First-principles data

Co3Os in P-6m2 | r2SCAN | calculated band gap: 0.0 eV
tetragonal BiLiF4 in I41/a | r2SCAN+rVV10 | calculated band gap: 5.4 eV